First-principles data

Formula	System	Functional	Remark	Result
aqueous cleavage of the Si-H bond of Si(SiH3)(PH2)(OH)-H (a cluster model of silicon with phosphorus) by F⁻	explicit solvation by 3 further H2O, 1 mol dm⁻³ etchant, by an associative mechanism	ωB97M-V/C-PCM//B3LYP-D4	this method missed its lab check; rough, as its top isn't a saddle	largest free energy barrier at 25 °C measured from the reactants or any preceding minimum 74.1 kJ/mol; log₁₀(k<sub>TST</sub>/s⁻¹) per bond (25 °C, [etchant] = 1 M) -0.2
bond-breaking attack by water, assisted by H2NCH2CH2NH2, on the Si–C bond of the low-k SiOCH model cluster Si(OSiH<sub>3</sub>)<sub>3</sub>–CH<sub>3</sub> in the aqueous phase	explicit solvation by 3 further H2O, 1 mol dm⁻³ etchant, by an associative mechanism	PBE0-D3(BJ)/SMD//B3LYP-D4	this method missed its lab check	largest free energy barrier at 25 °C measured from the reactants or any preceding minimum 153.7 kJ/mol; log₁₀(k<sub>TST</sub>/s⁻¹) per bond (25 °C, [etchant] = 1 M) -14.1
the aqueous oxidation of the Si-Si bond of SiH3-SiH3 (a cluster model of silicon) by H2O2	3 further explicit waters, etchant at 1 mol/L, an alternative to the lowest path found, multistep oxidation	ωB97M-V/SMD//B3LYP-D4	this method missed its lab check	largest free energy barrier at 25 °C measured from the reactants or any preceding minimum 139.5 kJ/mol
the aqueous cleavage of the Ge-O bond of Ge(OH)2F-OGe(OH)3 (a cluster model of GeO2) by H2O2 (keeping its O-O bond)	3 further explicit waters, etchant at 1 mol/L, associative path	LC-ωPBE-D3(BJ)/SMD//B3LYP-D4	this method missed its lab check	largest free energy barrier at 25 °C measured from the reactants or any preceding minimum 46.2 kJ/mol; log₁₀(k<sub>TST</sub>/s⁻¹) per bond (25 °C, [etchant] = 1 M) 4.7